Compound, Symmetry, Theory, Calculated band gap [eV]
CaS·2H2O, No. 99, HSE06, 4.8
Mn3Cr2O6, No. 12, r²SCAN+U, 2.2
La2Lu4O9, No. 12, PBE, 3.7
BaSrCaP2, No. 156, HSE06 with spin-orbit coupling, 2.1
RbLiSiP2, Cmme, GW (G₀W₀@r²SCAN), 2.3
Sc5N3S3, No. 8, HSE06, 1.5
ilmenite-type LiAsO3, -, HSE06, 6.0
Li3SCl, No. 160, HSE06, 4.0
Na3ScO2(N3)2, No. 12, HSE06, 4.9
Ti3Cu4Si4, No. 71, r2SCAN, 0.0
Cs3Cr3Sn2Bi6Sb, Pm, r2SCAN, 0.0
KScHfO4, Pmma, HSE06, 5.8
Nb2Ir2BeGa2, No. 122, PBE, 0.4
Zn2SiS4, Pmn21, r²SCANh, 4.2
LiLaCdAs2, No. 164, r2SCAN, 0.2
Pt3BrCl5, No. 8, HSE06, 2.2